Calculated properties

We ran DD-PBE0 on HSE06 geometries on a substitutional C impurity at the N site paired with a substitutional Sc impurity at the Al site in 2H-aluminum nitride (charge 0, spin 1/2, about C3v symmetry, nucleus: Sc with 3 N at 2.04 to 2.05 Å and 1 C at 2.12 Å, part of the defect, 2.12 Å from the atom with the most spin) (remark: transition-metal guests' couplings missed their lab check) and found that its isotropic ⁴⁵Sc hyperfine coupling constant A_iso is 298 MHz and its b(⁴⁵Sc) (where A∥ = a + 2b) is 32.3 MHz.